{"formula": "ScHfAg", "case": "(001)-oriented film, thickness ≈ 12 Å, indexed as {001} in the underlying tetragonal cell, Li substituted for the outermost Sc", "xc": "HSE06 hybrid DFT", "calculated band-gap energy [eV]": 0.0}
{"formula": "L12 TiAl3", "sg": "Pm-3m", "case": "In-on-Al substitution, 1 out of 24", "xc": "DFT-LDA", "remark": "doubtful: it includes the strain energy of another functional's geometry", "substitution energy [eV]": 0.8}
{"formula": "TaMo2RuGe8", "sg": "Pm", "case": "neutral Ge vacancy (site 4 of 8), 24-atom cell", "xc": "r2SCAN+rVV10", "D(E) averaged from about 0.4 eV below to about 0.4 eV above E_F [states/eV per atom]": 0.391}
{"formula": "CaScZnGa", "sg": "F-43m", "case": "(1 1 0) surface, slab thickness = 12.2 Å", "xc": "DFT-LDA", "remark": "doubtful: it includes the strain energy of another functional's geometry", "surface formation energy [J m-2]": 1.2}
{"formula": "Hf2Ta5MoC6", "sg": "P1", "case": "neutral Hf vacancy (site 1 of 2), 28-atom simulation cell", "xc": "HSE06 hybrid DFT", "D(E) averaged from about 0.4 eV below to about 0.4 eV above E_F [states/eV per atom]": 0.235}
{"formula": "BaIr2As2", "sg": "I4/mmm", "case": "(1 0 0) surface, slab thickness = 8.1 Å", "xc": "MACE-MPA-0 (machine-learned potential)", "surface formation energy [J m-2]": 0.8}
{"formula": "MgCd4Se5", "sg": "I-4", "xc": "BEEF-vdW", "calculated smallest direct gap [eV]": 1.033}
{"formula": "CsAuF6", "sg": "R-3m", "case": "(11-20) surface, slab thickness = 16.1 Å", "xc": "HSE12", "calculated smallest direct gap [eV]": 5.214}
{"formula": "Al6N3P2As", "sg": "Pm", "case": "neutral N antisite on the P site (site 1 of 2), 24-atom cell, chemical potentials of the pure elements", "xc": "PET-MAD-S 1.6 (machine-learned potential)", "ΔE_f [eV]": -0.9}
{"formula": "Ra2AsI", "sg": "R-3m", "case": "(11-20) surface, slab thickness = 9.8 Å", "xc": "HISS", "calculated band-gap energy [eV]": 1.5}
{"formula": "BiAs3S6", "sg": "P21/m", "xc": "r2SCAN+D3(BJ)", "V/N [Å³ per atom]": 23}
{"formula": "Sc3Pt2Ga3", "case": "(10-10)-oriented film, ≈12-Å-thick layer with the outermost Pt substituted by Pd, indices in the ordered crystal's lattice basis", "xc": "HSE06 hybrid DFT", "remark": "doubtful", "D(E) averaged from about 0.2 eV below to about 0.2 eV above E_F [states/eV per atom]": 0.437}
{"formula": "HfCoAl", "sg": "P31m", "case": "Zn substituting for Co (9-fold site), 1 in 9", "xc": "MACE-MPA-0 (machine-learned potential)", "substitution energy [eV]": 0.4}
{"formula": "Ti2IrSi2", "sg": "P4/mbm", "case": "(1 0 0) surface, slab thickness = 6.1 Å", "xc": "HISS", "D(E) averaged from about 0.2 eV below to about 0.2 eV above E_F [states/eV per atom]": 0.496}
{"formula": "CaInBr3", "case": "(010)-oriented film, ~14 Å thick, outermost In replaced by Li", "xc": "HISS+SOC", "calculated band-gap energy [eV]": 4.2}
{"formula": "HfSi2C3", "sg": "Imm2", "case": "(1 0 0) surface, slab thickness = 8.0 Å", "xc": "DFT (PBEsol)", "CBM depth below vacuum [eV]": 3.6}